DFT results

Task: estimate the an independent-particle absorption spectrum (r2SCAN+rVV10, shifted to HSE06's gap) result for BiSb3O8 in C2 (gap: HSE06, wavelength: 589, thickness: 500).
Answer: calculated absorption onset relative to the band gap 0.18 eV, polarization-dependent absorption edge shift 0.27 eV, absorption coefficient at 589 nm 0.00 per μm, maximum theoretical power conversion efficiency (PCE) of a solar absorber layer 500 nm thick 0.0 %, RI at 589 nm 2.23 and optical anisotropy Δn (589 nm) 0.106

Q: What does an independent-particle absorption spectrum (r2SCAN, shifted to HSE06's gap) give for CaLu2O4 in Fd-3m (gap: HSE06, wavelength: 589, thickness: 500)?
A: The calculated absorption onset relative to the band gap is 0.10 eV, the polarization-dependent absorption edge shift is 0.00 eV, the absorption coefficient at 589 nm is 0.00 per μm, the maximum theoretical power conversion efficiency (PCE) of a solar absorber layer 500 nm thick is 0.0 %, the RI at 589 nm is 1.89 and the optical anisotropy Δn (589 nm) is 0.000.

Task: estimate the an independent-particle absorption spectrum (r2SCAN+U, shifted to HSE06's gap) result for CoMg2O3 in Immm (gap: HSE06, wavelength: 400, thickness: 500).
Answer: calculated absorption onset relative to the band gap 0.24 eV, polarization-dependent absorption edge shift 0.40 eV, absorption coefficient at 400 nm 0.00 per μm, maximum theoretical power conversion efficiency (PCE) of a solar absorber layer 500 nm thick 0.0 %, RI at 400 nm 1.90 and optical anisotropy Δn (400 nm) 0.043

Task: estimate the an independent-particle absorption spectrum (r2SCAN, shifted to HSE06's gap) result for F6KMoRb2 in Fm-3m (gap: HSE06, wavelength: 589, thickness: 500).
Answer: calculated absorption onset relative to the band gap 3.35 eV, polarization-dependent absorption edge shift 0.00 eV, absorption coefficient at 589 nm 0.00 per μm, maximum theoretical power conversion efficiency (PCE) of a solar absorber layer 500 nm thick 0.0 %, RI at 589 nm 1.48 and optical anisotropy Δn (589 nm) 0.000

Task: estimate the an independent-particle absorption spectrum (r2SCAN, shifted to HSE06's gap) result for Cs2InAlH6 in C2/m (gap: HSE06, wavelength: 589, thickness: 500).
Answer: calculated absorption onset relative to the band gap 0.00 eV, polarization-dependent absorption edge shift 2.01 eV, absorption coefficient at 589 nm 10.51 per μm, maximum theoretical power conversion efficiency (PCE) of a solar absorber layer 500 nm thick 32.2 %, RI at 589 nm 1.91 and optical anisotropy Δn (589 nm) 0.336

Task: estimate the an independent-particle absorption spectrum (r2SCAN+rVV10, shifted to G0W0's gap) result for Ba2BrP in R-3m (gap: G0W0, wavelength: 450, thickness: 500).
Answer: calculated absorption onset relative to the band gap 0.01 eV, RI at 450 nm 2.61 and optical anisotropy Δn (450 nm) 0.005

Task: estimate the an independent-particle absorption spectrum (r2SCAN, shifted to HSE06's gap) result for Hg2PtI6 in P-1 (gap: HSE06, wavelength: 589, thickness: 500).
Answer: calculated absorption onset relative to the band gap 0.37 eV, RI at 589 nm 2.89 and optical anisotropy Δn (589 nm) 0.430

Task: estimate the an independent-particle absorption spectrum (r2SCAN+D4, shifted to HSE06's gap) result for As2O3 (arsenic(III) oxide) in Fdd2 (gap: HSE06, wavelength: 589, thickness: 500).
Answer: calculated absorption onset relative to the band gap 0.28 eV, polarization-dependent absorption edge shift 0.15 eV, absorption coefficient at 589 nm 0.00 per μm, maximum theoretical power conversion efficiency (PCE) of a solar absorber layer 500 nm thick 0.0 %, RI at 589 nm 1.86 and optical anisotropy Δn (589 nm) 0.117
In the lab, As2O3 (claudetite, P21/c) shows a size of the birefringence of 0.14 (greatest minus least index). In the lab, As2O3 (cubic (arsenolite), Fd-3m) shows a refractive index of 1.755 (single crystal, at 589 nm).

Q: What does an independent-particle absorption spectrum (r2SCAN, shifted to HSE06's gap) give for H4NiSr2 in C2/c (gap: HSE06, wavelength: 480, thickness: 500)?
A: The calculated absorption onset relative to the band gap is 0.05 eV, the RI at 480 nm is 2.67 and the optical anisotropy Δn (480 nm) is 0.329.

Q: What does an independent-particle absorption spectrum (r2SCAN, shifted to HSE06's gap) give for SbSeI (antimony selenoiodide) in Pnma (gap: HSE06, wavelength: 589, thickness: 500)?
A: The calculated absorption onset relative to the band gap is 0.11 eV, the polarization-dependent absorption edge shift is 0.22 eV, the absorption coefficient at 589 nm is 2.21 per μm and the maximum theoretical power conversion efficiency (PCE) of a solar absorber layer 500 nm thick is 20.8 %.

Task: estimate the an independent-particle absorption spectrum (r2SCAN+rVV10, shifted to G0W0's gap) result for Br2CdSeSn in Cmcm (gap: G0W0, wavelength: 589, thickness: 500).
Answer: calculated absorption onset relative to the band gap 0.18 eV, polarization-dependent absorption edge shift 0.14 eV, absorption coefficient at 589 nm 0.00 per μm, maximum theoretical power conversion efficiency (PCE) of a solar absorber layer 500 nm thick 1.4 %, RI at 589 nm 2.54 and optical anisotropy Δn (589 nm) 0.091

Task: estimate the an independent-particle absorption spectrum (r2SCAN+rVV10, shifted to HSE06's gap) result for GaLi3P2 in Cmce (gap: HSE06, wavelength: 589, thickness: 500).
Answer: calculated absorption onset relative to the band gap 0.62 eV, RI at 589 nm 2.97 and optical anisotropy Δn (589 nm) 0.118

Q: What does r2SCAN+U give for FeNa2NiO4 in P-1 (gap: own, wavelength: 589, thickness: 500)?
A: The calculated absorption onset relative to the band gap is 0.19 eV, the calculated Kane energy at the minimum direct band gap is 0.03 eV, the RI at 589 nm is 2.69 and the optical anisotropy Δn (589 nm) is 1.257.

Task: estimate the an independent-particle absorption spectrum (r2SCAN, shifted to HSE06's gap) result for Rb2Al2H3 in C2/m (gap: HSE06, wavelength: 589, thickness: 500).
Answer: calculated absorption onset relative to the band gap 0.02 eV, polarization-dependent absorption edge shift 1.00 eV, absorption coefficient at 589 nm 17.60 per μm, maximum theoretical power conversion efficiency (PCE) of a solar absorber layer 500 nm thick 30.6 %, RI at 589 nm 2.87 and optical anisotropy Δn (589 nm) 1.207

Task: estimate the an independent-particle absorption spectrum (r2SCAN+D4, shifted to HSE06's gap) result for (C4H6O2)(Br2) in P-1 (gap: HSE06, wavelength: 589, thickness: 500).
Answer: calculated absorption onset relative to the band gap 0.05 eV, polarization-dependent absorption edge shift 0.86 eV, absorption coefficient at 589 nm 0.00 per μm, maximum theoretical power conversion efficiency (PCE) of a solar absorber layer 500 nm thick 1.7 %, RI at 589 nm 1.95 and optical anisotropy Δn (589 nm) 0.856

Q: What does an independent-particle absorption spectrum (r2SCAN+rVV10, shifted to HSE06's gap) give for BaHgSe2 in Amm2 (gap: HSE06, wavelength: 589, thickness: 500)?
A: The calculated absorption onset relative to the band gap is 0.11 eV, the polarization-dependent absorption edge shift is 0.11 eV, the absorption coefficient at 589 nm is 7.54 per μm, the maximum theoretical power conversion efficiency (PCE) of a solar absorber layer 500 nm thick is 20.0 %, the RI at 589 nm is 3.43 and the optical anisotropy Δn (589 nm) is 0.698.